DFT results

Q: What does r2SCAN+D4 give for the (110) surface plane of zinc-blende cadmium oxide (film 7.3 angstroms in thickness)?
A: The EA is 4.97 eV.

Q: What does GGA-PBE give for the (010) surface plane of RuRhCoAl<sub>3</sub> in #38 (film 6.2 angstroms in thickness) (remark: doubtful: it includes the strain energy of another functional's geometry)?
A: The specific surface energy is 2.34 J/m^2.